DFT results

| compound | case | functional | remark | result |
|---|---|---|---|---|
| Ti(C2H4)Cl3 adsorbed on the Al-terminated Al3Ti(110) surface | - | optB88-vdW//rev-vdW-DF2 | the same calculation in rev-vdW-DF2 missed its lab check | formation energy w.r.t. Ti(s) + CH4(g) + HCl(g) + H2(g) -4.22 eV |
| CH3CH2CHC on Ru(10-11) | - | optB88-vdW//rev-vdW-DF2 | the same calculation in rev-vdW-DF2 missed its lab check | E_form using CH4 gas and H2 gas as references 2.17 eV |
| Mo adatom on I-precovered Mo(110) (6.2 I/nm²) | 1.12 nm² cell | rev-vdW-DF2 | this method missed its lab check on clean surfaces | E_f vs. bulk Mo 1.24 eV; change in adsorption energy relative to the clean surface (positive = weaker binding) 0.13 eV |
| adsorbed CH2CH on the Si-terminated (011) facet of IrSi (axes chosen so that b < a < c) | - | rev-vdW-DF2 | this method missed its lab check | E_form using CH4 gas and H2 gas as references 1.70 eV |
| V_N defect in the interface region of Al2O3 on GaN(0001) | 1.5 Å into the GaN from interface 1, the Ga face, (0001), of GaN against Al2O3, at a site bonded to 4 Ga, Fermi level at the VBM of GaN, against N2 molecules | hybrid DFT (HSE06) | one site in one model; the defect moves or rebonds away from this site; includes a wider rearrangement of the stack; not checked against measurements | formation energy of the defect with charge q = +2 -0.82 eV; formation energy of the defect with charge q = +1 0.11 eV |
| CHC on Ir(111) | - | r²SCAN+rVV10//rev-vdW-DF2 | the same calculation in rev-vdW-DF2 missed its lab check | E_form using CH4 gas and H2 gas as references 2.61 eV |
| F-for-O substitution in amorphous In-Zn oxide with 1 In to every 3 Zn | at an O site originally bonded to Zn at 1.96 Å, Zn at 1.96 Å, Zn at 2.00 Å, Zn at 2.05 Å, Fermi level at the conduction band minimum, against ½F2 and ½O2 | DFT (r2SCAN) | a learned potential made the glass; not checked against measurements; one site in one model | formation energy at charge +1 -1.18 eV |
| O-vacancy defect near the interface of an amorphous HfO2 film on amorphous In3GaZn2O8 | 5.0 Å into the amorphous In3GaZn2O8 from interface 1, at a site bonded to 3 Ga + 1 Zn, Fermi level at the VBM of amorphous In3GaZn2O8, against O2 molecules | hybrid DFT (HSE06) | one site in one model; not checked against measurements | formation energy of the defect with charge q = 0 3.79 eV |
| Nb(CH3NCH2)(N(CH3)2) on the Si-terminated NbSi2(10-12) surface | - | optB88-vdW//rev-vdW-DF2 | the same calculation in rev-vdW-DF2 missed its lab check | formation energy w.r.t. Nb(s) + CH4(g) + NH3(g) + H2(g) 1.69 eV |
| CHCHCHCHCH adsorbed on Ni-terminated δ-Ni2Si(100) (axes b < a < c) | - | rev-vdW-DF2 | this method missed its lab check | E_form using CH4 gas and H2 gas as references 5.35 eV |
| Ti(HF)NF adsorbed on TiN(100) exposing both N and Ti atoms | - | optB88-vdW//rev-vdW-DF2 | the same calculation in rev-vdW-DF2 missed its lab check; some starts fell apart, so it may be short-lived | formation energy w.r.t. Ti(s) + HF(g) + NH3(g) + H2(g) -2.55 eV |
| CN adsorbed on Si-terminated ZrSi2(021) (axes c < a < b) | - | RPBE//rev-vdW-DF2 | the same calculation in rev-vdW-DF2 missed its lab check | energy of formation from CH4(g), NH3(g) and H2(g) 2.35 eV |
| N-for-O substitution in amorphous In-Ga oxide with 3 In to every 1 Ga | at an O site originally bonded to Ga at 1.85 Å, In at 2.17 Å, In at 2.31 Å, In at 2.32 Å, Fermi level at the conduction band minimum, against ½N2 and ½O2 | hybrid DFT (HSE06) | a learned potential made the glass; not checked against measurements, and a related check on crystals missed; one site in one model; includes a lasting rearrangement of the glass | formation energy at charge +1 5.09 eV |
| amorphous gallium zinc oxide (Ga:Zn = 1:5 in atomic ratio) with interstitial hydrogen | mean over sites, Fermi level at the conduction band minimum, against ½H2 | DFT (r2SCAN) | a learned potential made the glass; not checked against measurements; some of its traps are shallow in r2SCAN, and may ionise in a larger cell | formation energy at charge -1 0.63 eV |
| F_i in a-In-Ga-Zn-O (In:Ga:Zn = 4:1:1) | at a site where it rests at charge -1 as a fluoride ion, with F bonded to In at 2.16 Å, In at 2.26 Å, In at 2.38 Å, Fermi level at the conduction band minimum, against ½F2 | DD-PBE0 | a learned potential made the glass; not checked against measurements; one site in one model | formation energy at charge -1 -3.07 eV |
| F_i in a-In-Ga-Zn-O (In:Ga:Zn = 2:2:1) | at a site where it rests at charge -1 as a fluoride ion, with F bonded to In at 2.18 Å, Ga at 2.22 Å, In at 2.46 Å, Fermi level at the conduction band minimum, against ½F2 | hybrid DFT (HSE06) | a learned potential made the glass; not checked against measurements; one site in one model | formation energy at charge -1 -3.22 eV |